Calculated properties

At the DFT-PBEsol level, TlGaPAs in Pmm2 (uniaxial strain ε = -1% along [001]) shows a lowest optical phonon at the zone centre (negative if imaginary) of 47.53 cm⁻¹.